Computed values

With r2SCAN+D3(BJ), we obtain for ZnCa2PAs (space group Cmc21) (remark: doubtful: it includes the strain energy of another functional's geometry) a formation energy of -1.18 eV per atom.